Compound  Case  Functional  Remark  Result
reaction C2H4* → 2 CH2* on Si-terminated PtSi(011) (axes b < a < c) precovered with 15.8 Si per nm²  supercell area of 1.58 nm²  rev-vdW-DF2  this method missed its lab check on clean surfaces' barriers; the barrier may be too high, as the path starts above the reactants' lowest state; the surface itself rearranges; the search may have missed a lower arrangement of the layer  reverse activation barrier from the separately adsorbed products 2.38 eV; transition-state energy referenced to the vapour-phase reactant 0.62 eV; ΔETS relative to the clean surface (gas-phase reference for both) 0.12 eV
MgZnO2:Sn (space group Pmc2₁) with Sn substituting 12.5% of Zn, [Sn_Zn] = 2.6×10²¹ cm⁻³  non-SOC calculation, ordered alloy host at its undoped r2SCAN lattice constants, periodic neutral impurity array  TASK on r²SCAN geometries  not checked against measurements; the host is distorted throughout the cell  folding-corrected conduction band slope dE/dk relative to the undoped band's, at the energy one electron per dopant would fill up to 0.77; conduction-band unfolding weight at the nominal Fermi energy for one electron per impurity 76 %; Sn contribution to the conduction band at the energy reached by filling it with one electron per dopant 10 %; projected weight of the undoped conduction band on the atom to be replaced, at the level one electron per dopant would reach 4.3 %
the reaction SiH3Cl* → SiH3* + Cl* on Si-terminated Mo3Si(110) precovered with 5.9 I per nm²  1.35 nm² cell  RPBE//rev-vdW-DF2  the reactant is unbound in this method, so this means little  forward barrier Ea,fwd, referenced to the adsorbed reactant 2.30 eV
bare 2×2-reconstructed Si(111) containing adatoms and rest atoms, following chlorine adsorption to 11.7 × 10¹⁴ cm⁻²  1.53 nm² supercell  RPBE//r²SCAN+rVV10  a rebuilt layer, which a real surface needn't reach; r2SCAN+rVV10 missed its lab check on level shifts  vacuum level shift relative to the unmodified surface, referenced to the electrostatic potential deep in the slab 1.03 eV